Simulation summary

SnSi₁₁ (space group #156) was studied in LDA, where its near-Fermi-level density of states (DOS, window half-width ≈ 0.4 eV) equals 0.077 states/eV per atom. InAuNi (space group #194) was studied in MACE-MPA-0 (machine-learned potential), where its volume equals 17.2 Å³ per atom.